With r2SCAN+D3(BJ)+SOC, we obtain for a nanosheet of InBi3Sb2Te9 (Cm, #8) (2 layers) (remark: doubtful) an ionization energy of 5.19 eV. Calculations on a Sn substitutional on Au (Sn_Au) in purple plague (Al2Au) (Fm-3m, #225) (1 in 16) with PBEsol (remark: doubtful) yield a substitution energy of 1.60 eV. Calculations on Y6GeTe3Se2 (C2/m, #12) with PBEsol yield a formation energy of -1.55 eV per atom. With r²SCAN, we obtain for a neutral Fr vacancy in Fr2RbGaF6 (Fm-3m) (30-atom cell, from the pure elements) a formation energy of 7.10 eV.